First-principles data

TiV2W2 (P21/m) by r²SCAN -> field gradient Vzz (Ti) -0.41 ×10²¹ V/m², field gradient's asymmetry (Ti) 0.92, quadrupole coupling size (Ti) 2.46 MHz, highest NQR line (Ti) 0.478 MHz
Sr3SnBr8 (C222) by r²SCAN+rVV10 -> field gradient Vzz (Sn) 1.06 ×10²¹ V/m², field gradient's asymmetry (Sn) 0.23
Re6RhPt (P-6m2) by r²SCAN -> field gradient Vzz (Rh) -2.73 ×10²¹ V/m², field gradient's asymmetry (Rh) 0.00
C16H26Cl2CoN2O2 (P-1) by r²SCAN+rVV10 -> field gradient Vzz (Cl) 6.60 ×10²¹ V/m², field gradient's asymmetry (Cl) 0.31, quadrupole coupling size (Cl) 13.0 MHz, highest NQR line (Cl) 6.63 MHz